1. fourth transition state in the aqueous cleavage of the Zr-O bond of Zr(OH)F2-OZr(OH)3 (a cluster model of ZrO2) by H2O2 (keeping its O-O bond), 3 further explicit waters, etchant at 1 mol/L, a path on which the metal first binds the new group; at this point: Zr-O breaks: B3LYP-D4/C-PCM Zr–O(leaving group) distance 2.934 Å, imaginary frequency magnitude 112 cm⁻¹